DFT results

HSE06 ΔSCF on r2SCAN+rVV10 geometries gives a surface Zn atom (bonded to 4 O; 1.3 Å below the adsorbate-free surface's top heavy atom; one of 3 alike) beside reacted ZnEt2 (split into C2H5Zn (on O) and C2H5 (on Zn)) on hydroxylated (0001) slab of wurtzite ZnO (bridging OH: 5.6 nm⁻²) (0.92 nm⁻² coverage) (remark: its lab check passed, but had no case like this; the slab has an unscreened polarization field; the slab's own field lowers the top's lines by roughly 0.2 eV against the substrate's; its calibration, in a metal, may not carry over; other products may be lower) a BE(Zn 2p3/2) relative to E_vac of the surface prior to adsorption (single-line experimental calibration) of 1024.75 eV.